InGa3S4 (R3m), Zn substituting for Ga (site 1 of 3), 1 in 12 | LDA (remark: doubtful: it includes the strain energy of another functional's geometry) | substitution energy 0.73 eV
TiCuB (Cmcm) | HSE06 (remark: doubtful: it includes the strain energy of another functional's geometry) | formation energy -0.64 eV per atom
Pt5NiGe4(010) surface (Amm2), 5.2 Å film | HSE06 | theoretical band gap 0.00 eV
YFeGe(100) surface (I4/mmm), 4.0 Å film | PBEsol+SOC | surface energy 1.71 J/m²
Na3Ba3As2Bi, (10-10) surface slab, about 7 Å thick (on the ordered crystal's own axes) | r2SCAN | electron affinity 1.78 eV
CoPd2Ni2 (I4/mmm), neutral Pd vacancy, 25-atom cell, from the pure elements | PBEsol | formation energy 1.77 eV
GeSi6C (R3m), Ga substituting for Ge, 1 in 4 | r2SCAN | lattice constant a 3.696 Å | lattice constant c 36.71 Å | mean distance from the doped site to its 4 nearest neighbours 2.298 Å | change in volume per atom -0.283 %
Cs2Y2S3Te (P3m1) | PBEsol | mean electron effective mass 0.48 electron masses